First-principles data

Q: What does HSE06 + SOC give for p-type carriers in CaZr<sub>4</sub>O<sub>9</sub> (C2/m, #12)?
A: The thermoelectric power at 600 K and a carrier density of 1e+18 cm⁻³ is 725 uV/K, the thermoelectric power at 600 K and a carrier density of 1e+19 cm⁻³ is 527 uV/K, the thermoelectric power at 600 K and a carrier density of 1e+20 cm⁻³ is 334 uV/K and the thermoelectric power at 600 K and a carrier density of 1e+21 cm⁻³ is 175 uV/K.

Q: What does DFT-r2SCAN give for AlSiP (R3m, #160)?
A: The electron-phonon contribution to the band gap temperature coefficient at room temperature (fixed lattice) is -0.31 meV/K, the electron-phonon zero-point renormalization of the band gap (fixed lattice) is -92 meV and the constant-volume vibrational band-gap renormalisation at room temperature is -149 meV.

Q: What does r2SCAN+rVV10 give for Cs2HgI4 (P21/m)?
A: The highest linear electro-optical (Pockels) coefficient is 0.00 pm/V, the maximum n³r is 0.00 pm/V and the highest n³r normalized by the relative permittivity in the field direction is 0.00 pm/V.

Q: What does PBEsol + SOC give for HfTe4 (P4/mcc)?
A: The λ is 0.26, the relative contribution of the three lowest phonon branches to λ is 25 %, the critical temperature for superconductivity is 0.00 K, the T<sub>c</sub> (anisotropic) is 0.00 K, the electronic heat capacity coefficient renormalised by electron-phonon coupling is 4.1 mJ/(K² mol of formula units) and the electronic density of states N(E<sub>F</sub>) for both spin directions is 0.28 per eV per atom.

Q: What does r2SCAN+U give for Co<sub>2</sub>AlO<sub>4</sub> (Imma, #74) (at 300 kelvin)?
A: The phonon frequency at 50% of cumulative κ<sub>lat</sub> (grain size 100 nm) is 141 cm-1 and the phonon frequency at 90% of cumulative κ<sub>lat</sub> (grain size 100 nm) is 339 cm-1.

Task: estimate the DFT-r2SCAN result for LiTbCu2P2 (P-3m1).
Answer: maximum phonon energy 48 meV

Q: What does HSE06 + SOC give for CB electrons in TlIO<sub>3</sub> (R3m, #160)?
A: The maximum PF/τ at 600 K with a Seebeck coefficient of at least 100 μV/K in magnitude is 7.8 ×10¹⁰ W/(m K² s) and the maximum PF/τ at 900 K with a Seebeck coefficient of at least 100 μV/K in magnitude is 18 ×10¹⁰ W/(m K² s).

Task: estimate the r2SCAN + SOC result for rock-salt LaBi (remark: The undoped crystal's own electrons and holes change the coefficient by 10 μV/K or more up to 10²⁰ per cm³ at 300 K, up to 10²⁰ at 600 K and up to 10²¹ at 900 K, and the second set's often at heavier doping and lower temperature too. Those values, of which some even have their sign reversed, hang on the overlap, and on giving electrons and holes the same relaxation time. r2SCAN can close a real gap. HSE06 gives these bands no gap).
Answer: 300 K thermoelectric power (TEP) without doping -11 uV/K, 600 K thermoelectric power (TEP) without doping -17 uV/K and 900 K thermoelectric power (TEP) without doping -17 uV/K

Q: What does DFT-r2SCAN give for TaSn<sub>2</sub> (Fddd, #70)?
A: The mean on-site force constant Φ<sub>ii</sub> of Ta is 210 N/m and the mean on-site force constant Φ<sub>ii</sub> of Sn is 98 N/m.

Q: What does HSE06 + SOC give for CB electrons in BiSc<sub>3</sub>S<sub>6</sub> (P2<sub>1</sub>/m, #11)?
A: The maximum PF/τ at room temperature is 4.2 ×10¹⁰ W/(m K² s), the maximum PF/τ at 600 K is 6.5 ×10¹⁰ W/(m K² s) and the maximum PF/τ at 900 K is 7.2 ×10¹⁰ W/(m K² s).

Q: What does r2SCAN+U give for Y2ZnMnO6 (P21/c) (at 600 K)?
A: The cutoff frequency for 50% of the phonon heat transport is 69 cm-1 and the cutoff frequency for 90% of the phonon heat transport is 242 cm-1.

Q: What does r2SCAN+U give for Bi<sub>2</sub>AlCrO<sub>6</sub> (R3, #146)?
A: The square root of the per-axis mean-square displacement (MSD) of Bi at 0 K is 0.031 Å, the square root of the per-axis mean-square displacement (MSD) of Al at 0 K is 0.043 Å, the square root of the per-axis mean-square displacement (MSD) of Cr at 0 K is 0.035 Å and the square root of the per-axis mean-square displacement (MSD) of O at 0 K is 0.055 Å.

Task: estimate the r2SCAN+rVV10 result for GeP (R-3m, #166) (at 300 kelvin).
Answer: cubic-to-harmonic force ratio in percent at classical thermal displacements 15, % of heat-carrying phonon scattering from 4ph processes 8 and percentage contribution of tunneling to thermal conductivity 0.00

Q: What does r2SCAN + SOC give for CB electrons in ZrTi<sub>2</sub>N<sub>4</sub> (Cmcm, #63) (remark: The undoped crystal's own electrons and holes change the coefficient by 10 μV/K or more up to 10²⁰ per cm³ at 300 K, up to 10²¹ at 600 K and up to 10²¹ at 900 K, and the second set's often at heavier doping and lower temperature too. Those values, of which some even have their sign reversed, hang on the overlap, and on giving electrons and holes the same relaxation time. r2SCAN can close a real gap. HSE06 gives these bands no gap)?
A: The maximum PF/τ at room temperature is 1.1 ×10¹⁰ W/(m K² s), the maximum PF/τ at 600 K is 3.3 ×10¹⁰ W/(m K² s) and the maximum PF/τ at 900 K is 6.1 ×10¹⁰ W/(m K² s).

Q: What does r2SCAN+U give for clinopyroxene NaCrGe<sub>2</sub>O<sub>6</sub>?
A: The E above hull is 0.0 meV per atom and the mass per unit volume is 4.59 g/cm^3.

Task: estimate the r2SCAN + SOC result for CB electrons in BiInO<sub>4</sub> (P2/c, #13) (remark: The undoped crystal's own electrons and holes change the coefficient by 10 μV/K or more up to 10¹⁹ per cm³ at 600 K and up to 10¹⁹ at 900 K, and the second set's often at heavier doping and lower temperature too. Those values hang on the gap, and on giving electrons and holes the same relaxation time. r2SCAN usually makes a gap too narrow. HSE06 gives these bands a gap of 1.16 eV).
Answer: maximum PF/τ at room temperature 1.4 ×10¹⁰ W/(m K² s), maximum PF/τ at 600 K 3.9 ×10¹⁰ W/(m K² s) and maximum PF/τ at 900 K 7.0 ×10¹⁰ W/(m K² s)

Task: estimate the r2SCAN+rVV10 result for In2AsP (P-4m2).
Answer: frequency of the highest phonon mode 329 cm-1, maximum longitudinal phonon frequency at the Gamma point 324 cm-1, phonon band center 176 cm-1, Debye characteristic temperature from the first moment of the phonon spectrum 338 K, maximum phonon gap 59 cm-1 and E<sub>ZPE</sub> 32.8 meV per atom

Task: estimate the r2SCAN and r2SCAN+rVV10 result for BaPdTe (I4<sub>1</sub>md, #109).
Answer: static relative permittivity 17

Task: estimate the DFT-r2SCAN result for w-BN (P63mc).
Answer: percentage change in lattice constant a for a volume change of 1% 0.33 and % change in c per 1% change in cell volume 0.33

Task: estimate the DFT-r2SCAN result for TiGe<sub>2</sub>O<sub>6</sub> (C2/c, #15).
Answer: minimum germanium–oxygen bond distance d<sub>min</sub> 1.73 Å and minimum titanium–oxygen bond distance d<sub>min</sub> 1.82 Å

Task: estimate the DFT-r2SCAN result for wurtzite-stannite Cu<sub>2</sub>MnGeS<sub>4</sub> (at 300 kelvin).
Answer: lattice heat conductivity 5.7 W m-1 K-1, phonon thermal conductivity of the isotopically pure crystal 5.7 W m-1 K-1, lattice thermal conductivity including grain-boundary scattering (100 nm grains) 2.7 W m-1 K-1, lattice thermal diffusivity 2.9 mm²/s, C<sub>V</sub> 1.97 MJ/(m³ K) and heat-capacity-weighted anharmonic phonon linewidth as a percentage of frequency 2.8

Task: estimate the DFT-r2SCAN result for Hf<sub>3</sub>Ge<sub>2</sub> (P4/mbm, #127) (at 300 kelvin) (remark: metallic, and in good metals electrons carry most of the heat; the lattice part leaves out scattering by electrons, so may be too high).
Answer: electronic thermal conductivity κ<sub>e</sub> at room temperature estimated using the Wiedemann-Franz law 16 W m-1 K-1, κ<sub>L</sub> along a 12 W m-1 K-1, b-direction phonon thermal conductivity k<sub>ph</sub> 12 W m-1 K-1 and κ<sub>L</sub>,c 12 W m-1 K-1

Q: What does r2SCAN+U give for alpha-Mn<sub>2</sub>GeO<sub>4</sub> (at 600 kelvin)?
A: The phonon frequency at 50% of cumulative κ<sub>lat</sub> (grain size 100 nm) is 69 cm-1 and the phonon frequency at 90% of cumulative κ<sub>lat</sub> (grain size 100 nm) is 201 cm-1.

Task: estimate the DFT-r2SCAN result for Bi2O2Se (I4/mmm).
Answer: phonon free energy at 50 K 36 meV per atom, phonon free energy at 100 K 30 meV per atom, phonon free energy at 200 K 8 meV per atom, phonon free energy at 298 K -24 meV per atom, phonon free energy at 600 K -163 meV per atom and phonon free energy at 1000 K -407 meV per atom